First-principles data

PBEsol predicts that the band of the bend of OH bonded to Hf (3 modes per cell) on hydroxylated m-HfO2(-111) with 2.3 terminal OH, 2.3 bridging OH and 2.3 adsorbed H2O per nm² (1.3 nm² per periodic cell) (remark: not checked against measurements; rough, from few k-points) has an infrared band strength per cell, summed over the two in-plane axes of 330 km/mol.

PBEsol gives the band of the rock of CH3 bonded to N (mixed with the antisymmetric N-C stretch of CH3 bonded to N; the 4th highest in wavenumber of 4 such; one mode per cell) at the reacting site after the step O-H* + SiMe2(NMe2)2 → O-SiMe2(NMe2)* + HNMe2 on α-cristobalite SiO2(101) with 4.9 single silanols per nm² (1.6 nm² cell) (remark: not checked against measurements; the product may have lower forms) an I_IR per cell (E ⊥ surface) of 1.0 km/mol.

r²SCAN+rVV10 gives the band of the symmetric Mo-O stretch of O bonded to Mo (one mode per cell) at the reacting site after the step Si-H* + MoO2Cl2 → Si-MoO2Cl* + HCl on Si(110) with 100% of its topmost atoms present as Si–H (one H each) (1.3 nm² per periodic cell) (remark: not checked against measurements; this method's intensities are noisy on Si and Ge, and weak ones by twofold or more; the product may have lower forms) an I_IR per cell (E ⊥ surface) of 14 km/mol.

r²SCAN+rVV10 gives the band of the twist of CH2 bonded to C and Si (mixed with the rock of CH3 bonded to C; the lower in wavenumber of 2 such; one mode per cell) at the reacting site after the step N-H* + Si(nPr)Cl3 → N-Si(nPr)Cl2* + HCl on β-Si3N4(0001) with NH2 and NH coverages of 6.0 and 6.0 nm⁻² (1.5 nm² per periodic cell) (remark: not checked against measurements; the product may have lower forms) an I_IR per cell (E ⊥ surface) of 6.2 km/mol.

rev-vdW-DF2 gives the band of the umbrella of CH3 bonded to N (6 modes per cell) at the reacting site after the step Ge-H* + Hf(NMe2)4 → Ge-Hf(NMe2)3* + HNMe2 on H-terminated Ge(100)-(2×1) (one H per dimer atom) (1.3 nm² per periodic cell) (remark: not checked against measurements; the product may have lower forms) an I_IR per cell (E ⊥ surface) of 8.4 km/mol.

r²SCAN+rVV10 gives the band of the bend of OH bonded to two Al (the 2nd highest in wavenumber of 4 such; 2 modes per cell) at the reacting site before the step O-H* + SiMe3Cl → O-SiMe3* + HCl on hydroxylated α-Al2O3(0001) with a bridging OH density of 15.3 nm⁻² (1.4 nm² per periodic cell) (remark: not checked against measurements) an I_IR per cell (E ⊥ surface) of 17 km/mol.

rev-vdW-DF2 gives the band of the rock of CH3 bonded to Si (mixed with the antisymmetric Si-C stretch of CH3 bonded to Si; the 2nd highest in wavenumber of 3 such; 2 modes per cell) at the reacting site after the step Si-H* + SiMe3(NMe2) → Si-SiMe3* + HNMe2 on hydrogen-covered (100) face of Si0.5Ge0.5 (2×1 phase, one H bound to each dimer atom) (1.2 nm² per periodic cell) (remark: not checked against measurements; one random arrangement of the alloy; the product may have lower forms) an I_IR per cell (E ⊥ surface) of 1.4 km/mol.

rev-vdW-DF2 gives the band of the bend of OH bonded to three La (the 3rd highest in wavenumber of 6 such; one mode per cell) on (0001)-oriented hexagonal La2O3 with a hydroxylated surface (OH coverage: 10.0 nm⁻²) (1.2 nm² per periodic cell) (remark: not checked against measurements; one of several forms of this termination) an I_IR per cell (E ⊥ surface) of 1.3 km/mol.